Computed values

Compound, Space group, Method, Orientationally averaged effective hole mass (harmonic average) [m0]
ZrTeHI, "R3m, rhombohedral", r2SCAN+D3(BJ), 0.668
Cs2SnGeF2Br4, "Pm, monoclinic", vdW-DF2, 1.339